[r²SCAN+rVV10] otherwise Cl-covered Ge(001)-2×1, reaction AsH3(g) → AsH2* + H* (dissociative adsorption) at the two atoms of one dimer (bare Ge and bare Ge), 2.56 nm² cell: As-Ge distance at the transition state (a bond that the reaction forms) = 2.45 Å, H-Ge distance at the transition state (a bond that the reaction forms) = 1.97 Å, As-H distance at the transition state (a bond that the reaction breaks) = 1.72 Å, lower bound on the transition state's imaginary frequency = 868 cm-1